BiAl2Te4 in No. 126 by r²SCAN+SOC → valence spin splitting 0.00 meV, valence spin splitting coefficient α 0.00 eV Å, conduction spin splitting 0.00 meV, conduction spin splitting coefficient α 0.00 eV Å